Calculations on MgIn2Te4 [P-42c] with r2SCAN+rVV10 yield a ΔH_f of -0.6 eV atom⁻¹.
With HSE, we obtain for Ag2Au4In3Ga3O12 [C2/m] a ΔH_f of -1.1 eV atom⁻¹.
With r²SCAN, we obtain for tetragonal ThCuGeN [P4/nmm] a ΔH_f of -1.0 eV atom⁻¹.
With r²SCAN, we obtain for monoclinic Ca4Re7O28 [C2/c] a ΔH_f of -2.2 eV atom⁻¹.